When Cu5BeTe8Cl8 in Ibam is calculated with HSE06 hybrid DFT, the theoretical minimum vertical gap between the valence and conduction bands is 1.17 eV.

We ran r2SCAN+U on triclinic Cr2MnMgGd4O12 in P-1 and found that its theoretical minimum vertical gap between the valence and conduction bands is 1.54 eV.